InGaAlSb3 (space group P3m1) was studied in PET-OMat-S (machine-learned potential), where its incompressibility equals 42 GPa. As measured, GaAs (cubic, F-43m) has a bulk modulus of 75 GPa. wurtzite GaAs (space group P63mc) was studied in GFN1-xTB (tight binding), where its incompressibility equals 54 GPa. Within r2SCAN, cubic RbAu (space group Pm3̄m) (lattice fixed to that of CsAu) is found to have an incompressibility of 8 GPa. orthorhombic TaSi₄C₅ (space group Imm2) was studied in MACE-MPA-0 (machine-learned potential), where its incompressibility equals 184 GPa. Within MACE-MPA-0 (machine-learned potential), Mg4Ta2S9 (space group P-3c1) is found to have an incompressibility of 66 GPa. In experiments on Rh (Fm-3m), the bulk modulus is 270.4 GPa (300 K). Within PBE+rVV10L, Rh is found to have an incompressibility of 270 GPa. Within LDA, Sn7Si (space group P-43m) is found to have an incompressibility of 50 GPa. tetragonal B₂PN (space group P4̄m2) was studied in MACE-MPA-0 (machine-learned potential) (remark: doubtful: it relaxed to a cell whose proportions differ from the given one's by over 8%), where its incompressibility equals 167 GPa.